* cubic Si (silicon) in Fd-3m, Pd on an interstitial site at the Shockley partial with a 30° angle between Burgers vector and dislocation line, Burgers vector 1/6⟨112⟩, line along ⟨110⟩, glide plane (111), core structure: glide set, with its core atoms paired along the line, one defect per 15.4 Å of line: r²SCAN shortest interatomic distance from Pd in the bulk crystal (charge state 0) 2.46 Å, Löwdin charge of Pd in the bulk, charge state 0 0.43 e, relaxation volume in the bulk, charge state 0 7.8 Å³